InLiPd2 (space group Fm-3m); LDA; volume: 14.7 Å³/atom
calcium nitride fluoride (space group Fd-3m); HSE06; computed band gap: 3.00 eV